First-principles data

With Boltzmann equation in r²SCAN+U, with Sr's mass set to 137.3, we obtain for Sr6YMn(BO3)6 [P-1] (temperature: 300, mass of: Sr, mass: 137.3) an average phonon linewidth-to-frequency ratio at 300 K from the r2SCAN+U Boltzmann transport equation with the mass of one element modified of 2.80 %, a κC/(κP + κC) at T = 300 K (phonon BTE, r2SCAN+U, mass substitution on one element) of 18.17 %, a ratio of four-phonon to total scattering for heat-transporting modes at T = 300 K in an r2SCAN+U BTE calculation with the mass of one atomic species altered of 8.3 % and a phonon MFP at 50% κL accumulation at 300 K from the r2SCAN+U BTE with the atomic mass of one element modified of 29.2 nm.
Calculations on In4GeSe4 [Pa-3] with DFT (r2SCAN) yield a bulk modulus B0 of 30 GPa.
With DFT (r2SCAN), we obtain for sodium metaborate (NaBO2) [R-3c] a ΔEf of -2.4 eV atom⁻¹. Experimentally, NaBO2 (R-3c) has a formation enthalpy of -977 kJ/mol (298 K).
With r²SCANh, we obtain for calcite LuBO3 [R-3c] a computed Eg (direct) of 7.13 eV, a computed SOC-corrected band gap of 6.69 eV, a mass density of 6.91 g/cc and an energy above the convex hull of competing phases of 17 meV/atom. In experiments on LuBO3 (phase not stated), the density is 6.9 g/cm³.
With hybrid DFT (HSE06), we obtain for ordered LiTa0.125Nb0.875O3 [R3] a lattice thermal conductivity along the a axis at 300 K from the Boltzmann transport equation with HSE06 of 3.14 W/(m·K), a lattice contribution to the thermal conductivity along b at 300 K (Boltzmann transport, HSE06 hybrid functional) of 3.14 W/(m·K), a c-axis lattice thermal conductivity at 300 K from the Boltzmann transport equation with HSE06 of 3.83 W/(m·K), a phonon mean-free-path at a normalised accumulated thermal conductivity of 0.5 at 300 K (Peierls–Boltzmann equation, HSE06) of 15.2 nm, a mean phonon thermal conductivity κph at 300 K for isotopically pure material (Boltzmann transport, HSE06) of 3.38 W/(m·K) and a relative contribution of four-phonon processes to the scattering of heat-carrying modes at 300 K, from the Boltzmann transport equation with HSE06 of 6.0 %.
With r²SCAN+rVV10, we obtain for the (101) surface of Be5Te3Se2 [C2] an E_surf of 0.6 J/m2.
With Boltzmann equation in r²SCAN, with Co's mass set to 300, we obtain for Ba3Co2O9 [R-3c] (temperature: 300, mass of: Co, mass: 300.0) (remark: without scattering by spins) an orientation-averaged phonon thermal conductivity at 300 K from the Boltzmann transport equation using r²SCAN and a modified mass for one element of 2.39 W/(m·K), a lattice thermal conductivity along the most conductive direction at 300 K (BTE, r2SCAN, atomic mass of one element changed) of 2.61 W/(m·K), a lattice thermal conductivity along the least conductive direction at 300 K (BTE, r2SCAN, one element's atomic mass modified) of 1.96 W/(m·K), a κL,max/κL,min at 300 K (r²SCAN, BTE, mass of one element modified) of 1.34, a r2SCAN BTE isotope-pure κph at T = 300 K, averaged over directions, with one element assigned a different mass of 2.40 W/(m·K) and a κL along a at 300 K (BTE, r2SCAN, one element's mass modified) of 2.61 W/(m·K).
Calculations on K2CdSnO4 [C2] with DFT (r2SCAN) yield a shear modulus μ of 16 GPa and an E of 42 GPa.
Calculations on Nb6GeC3 [P2_1/m] with DFT (r2SCAN) yield a width of the spectral range with hyperbolic behavior of 0.00 eV, a metric chroma (C*) of 4, a lightness L* of 78, an a* (redness/greenness) of -1, a CIELAB yellow-blue coordinate b* of 4 and a lowest plasma energy ħω_p over all polarisations of 2.10 eV.
Calculations on indium vanadate-III with hybrid DFT (HSE06) yield a computed electronic band gap of 4.7 eV.
Calculations on PaSc [R-3m] with r²SCAN+rVV10 yield a net spin moment of 0.0 μ_B/atom.
With DFT (r2SCAN), we obtain for CoPdAs4 [P2/m] a mass density of 7.55 g/cc, an energy above the convex hull of competing phases of 17 meV/atom, an atomization energy per atom of 3.67 eV atom⁻¹ and an electronic density of states at the Fermi level N(EF) of 0.21 per eV per atom.